First-principles data

- ZrTe2 (zirconium telluride) (P-3m1, No. 164), free-standing 2D crystal, 2-layer-thick film: PBE+D3(BJ) vacuum work function 4.88 eV
- CuO (copper oxide) (P42/mmc, No. 131), (101) facet, film thickness 10.1 Å: r2SCAN vacuum work function 5.49 eV; vs measured: CuO (C2/c): work function = 5.34 eV (photoelectric threshold of semiconductor, surface possibly not fully clean)